DFT results

G0W0 with spin-orbit coupling gives O6Pb2TiZr [P4mm] a calculated E_g of 3.63 eV. r2SCAN+rVV10 predicts that Zn2In2S5 [R3m] has a density of 4.41 g/cc, a signed distance to the hull of all other phases (positive above) of 86 meV atom⁻¹ and a crystal binding energy relative to isolated atoms of 3.45 eV atom⁻¹. linear response in PBEsol gives AgBe4Li [F-43m] an electron-phonon coupling strength of 0.21. anisotropic Eliashberg theory in r2SCAN gives LuRh2Y [P4/mmm] a Tc within anisotropic Migdal-Eliashberg theory at the r2SCAN level of 0.0 K. DD-r2SCANH predicts that LiC2O2 [C2/m] has a calculated E_g of 5.37 eV. r²SCAN gives B4NbW2 [Immm] a formation enthalpy of -0.53 eV atom⁻¹. r²SCAN gives ZnAsS3 [C2/m] a m*_DOS,e of 1.22 m0, an effective electron mass m_n* in the direction of lowest mass of 0.42 m0, an electron effective mass in the heaviest direction of 3.34 m0, an energy separation to the next conduction band at the CBM of 0.51 eV, a density of states effective mass of holes m_dh of 1.64 m0 and a hole effective mass in the lightest direction of 0.57 m0. r²SCAN predicts that Bi2CdSr [I4/mmm] has a cell volume per atom of 31.8 Å³/atom.